First-principles data

According to GGA-PBEsol, cubic Nb6AlGa (space group Pm-3) (1 + 1 superlattice) has a computed band gap E_g of 0.00 eV. At the GGA-PBEsol level, rhombohedral Cs2Cd2Br3Cl3 (space group R-3m) (2 + 2 superlattice) shows a cell volume per atom of 30.6 Å3/atom.